DFT results

formula	case	functional	remark	A_iso(⁶⁹Ga) [MHz]	⁶⁹Ga anisotropic hyperfine parameter b (A∥ = a + 2b) [MHz]
gallium(III) nitride	As substituting for Ga, charge +1, spin 1/2, about C3v symmetry, nucleus: Ga with 4 N at 1.95 Å, 3.03 Å from the atom with the most spin	PBEsol on HSE06 geometries	this charge is never the stable one; the isotropic part lacks core polarization	-7.61	0.62